Calculated properties

| crystal | case | functional | net spin on all the C atoms [electrons] | net spin on all the Si atoms [electrons] |
|---|---|---|---|---|
| 4H-silicon carbide | C vacancy defect paired with a C vacancy defect (Vac_C–Vac_C), 4H polytype, charge -1, spin 1/2, on the quasi-cubic site of C and the quasi-cubic site of C, about C1 symmetry | PBEsol on HSE06 geometries | 0.28 | 0.72 |